DFT results

At the PBEsol level, TiFe5B2 (Immm) shows a cell volume per atom of 10.3 A^3/atom.
According to B3LYP, Pb3ZrTi2O9 (Pm) (uniaxial strain ε = +0.8% along [001]) has a calculated bandgap of 3.67 eV.
At the PET-OMat-S (machine-learned potential) level, FeIr3Pd3 (Cm) (remark: not the ground state) shows an E_f of 0.05 eV per atom.
According to SCAN+rVV10, VSTe (I212121) has a magnetization M of 0.33 μ_B/atom.